Task: estimate the GGA-PBEsol result for a W adatom on Mo(211) (remark: the same calculation in r2SCAN+rVV10 missed its lab check on barriers; the adatom is metastable, as it's lower once it enters or rearranges the surface).
Answer: hopping diffusion barrier in the easiest direction 0.664 eV, hopping diffusion barrier in the second easiest direction 2.745 eV and barrier for exchange with a surface atom 1.215 eV

Task: estimate the rev-vdW-DF2 result for a single Al adatom on monolayer WSe2 under 1.5% of biaxial tension (remark: the same calculation in r2SCAN+rVV10 missed its lab check on barriers; the program warned about an electronic state).
Answer: hopping diffusion barrier in the easiest direction 0.175 eV

Q: What does rev-vdW-DF2 give for a lone magnesium adatom on a hexagonal BN monolayer (remark: the same calculation in r2SCAN+rVV10 missed its lab check on barriers; a barrier under about 0.01 eV isn't resolved)?
A: The hopping diffusion barrier in the easiest direction is 0.000 eV.

Task: estimate the GGA-PBEsol result for a C adatom on W(211) (remark: the same calculation in r2SCAN+rVV10 missed its lab check on barriers).
Answer: hopping diffusion barrier in the easiest direction 0.934 eV and hopping diffusion barrier in the second easiest direction 1.090 eV